Simulation summary

r2SCAN+rVV10//rev-vdW-DF2 run on Ru(CO)5 adsorbed on Al/Ru-terminated RuAl(110) (remark: the same calculation in rev-vdW-DF2 missed its lab check; a pose with a barely broken bond is lower; some starts fell apart, so it may be short-lived; the slab's lower magnetic state isn't used) finished: adsorption energy E_ads (negative = bound) = -4.86 eV, formation energy ΔEf with respect to solid ruthenium and gaseous CH₄, H₂O and H₂ = 6.86 eV
HSE06-D3//r2SCAN+rVV10 run on SiH3(NMe2) adsorbed on bare tetragonal SrTiO3(001), TiO2-ended, coverage 0.83 per nm², intact (remark: not checked against measurements; the real surface's reconstruction is left out) finished: adsorption energy (negative if bound) = -2.61 eV
HSE06-D3//r2SCAN+rVV10 run on enol-form hfacH on a clean MgO(100) surface, coverage 0.71 per nm², intact (remark: not checked against measurements; at best metastable, as a reacted form is lower in r2SCAN+rVV10; a bond of the surface opens) finished: adsorption energy (negative if bound) = -1.50 eV
rev-vdW-DF2 run on MoHCp(CO)3 adsorbed on Mo(110) precovered with 11.4 H per nm², 1.75 nm² cell (remark: this method missed its lab check on clean surfaces; it may split as it lands) finished: adsorption energy E_ads (negative = bound) = -4.56 eV